## Li4CoTiO6 [C2]
r²SCAN+U results
largest atom-resolved magnetic moment: 1.03 μ_B
magnetisation μ_0M: 0.00 T
energetic preference for ferromagnetism over the lowest-lying alternative ordering: -1 meV per magnetic atom

## CsAlGeSi4 [I-4m2]
DFT-r2SCAN results
magnetization M: 0.00 Bohr magnetons per atom

## SrFe2O4 [Cc]
DFT-r2SCAN results
mass density: 4.26 g/cm3
cohesive energy per atom: 5.36 eV per atom

## Cs4CoNiP4 [C2/m]
r²SCAN+rVV10 results
magnetization M: 0.00 Bohr magnetons per atom

## ordered In0.5Ga0.5S [P6_3mc]
a fit to the RPA's screening (on r²SCAN's bands) results
screening wavenumber: 1.22 Å⁻¹

## Zr5Pb2C3 [R-3m]
DFT-r2SCAN results
computed energy band gap: 0.00 eV

## CsZnAs [P6_3/mmc], temperature: 300, carriers: electrons, doping: 19
AMSET in r²SCAN with spin-orbit coupling results
electron mobility at 300 K (AMSET): 65 cm2/V·s
n-type Seebeck coefficient S (10¹⁹ cm⁻³, 300 K, AMSET): -285 μV/K

## Ca2MnSbO6 [P2_1/c]
DFT-PBE results
cell volume per atom: 12.1 A^3/atom

## TbCoSi2 [Cmcm]
DFT-PBE results
ΔE_f: -0.76 eV per atom

## FeCrV2O8 [Pmma]
r²SCAN+U results
magnetization M: 0.00 Bohr magnetons per atom

## Li3CuMg2Se4 [I-42m]
DFT-HSE06 results
magnetization M: 0.00 Bohr magnetons per atom

## CsBi2F7 [R-3m]
DFT-r2SCAN results
cell volume per atom: 18.5 A^3/atom

## HfPdGa [P-6m2]
DFT-PBE results
ΔE_f: -0.66 eV per atom

## LaGdMoO6 [C222]
DFT-r2SCAN results
cell volume per atom: 14.2 A^3/atom

## monoclinic double perovskite La2CoFeO6
DFT-r2SCAN results
largest atom-resolved magnetic moment: 3.77 μ_B
magnetisation μ_0M: 0.49 T
Fermi-level spin polarization magnitude: 43 %
energetic preference for ferromagnetism over the lowest-lying alternative ordering: 40 meV per magnetic atom

## Co2B2O5 [C2]
DFT-r2SCAN results
magnetization M: 0.00 Bohr magnetons per atom